DFT results

amorphous Ru48Ta12N40, melt-quenched
functional: DFT-PBEsol
remark: some light atoms bonded to each other; a learned potential made the glass
D(E$_F$): 0.61 states/(eV atom)

ZnO(10$\bar{1}$0) (wurtzite, clean surface), Si atom (in H4Si2; bonded to 2 H and Si, and to O of the surface; one of 2 alike) of reacted Si2H6 (split into H4Si2 (on O and Zn) and 2 × H (on Zn)), surface coverage 0.75 nm⁻²
functional: r2SCAN+rVV10
remark: other products may be lower
shortest Si–H bond length: 1.48 Å
largest bond length d(Si–H): 1.54 Å
r(Si-Si): 2.38 Å
Si(adsorbate)-O(surface) bond distance: 1.66 Å
z coordinate relative to the highest non-hydrogen atom of the slab without adsorbate: 1.5 Å

a-InGaO (In:Ga = 2:1), In atom (with a share of the trapped electrons; neighbours O at 2.12, 2.19, 2.26, 2.45 and 2.65 Å; nearest metal Ga at 2.79 Å; 1.64 Å from the defect) at an O vacancy (charge 0; the missing O was bonded to 2 In and 1 Ga; nearest metals In at 1.6 Å, Ga at 1.7 Å, In at 2.6 Å, In at 3.3 Å and In at 3.6 Å)
functional: DFT (r2SCAN)
remark: not checked against measurements; a learned potential made the glass; with the core hole its sign may differ
initial-state contribution to the In 1s binding energy shift from the average over In atoms in the defect-free film: 0.52 eV
ΔE$_B$(In 1s, initial state) with respect to the same site in the defect-free cell: 0.39 eV

cubic RhAl (Pm$\bar{3}$m), vacancy-assisted lanthanum migration, substituting for Al, as a complex with a vacant Al site
functional: PBEsol on r2SCAN geometries
remark: not checked against measurements
binding energy of the solute–vacancy pair (positive values mean binding): 0.44 eV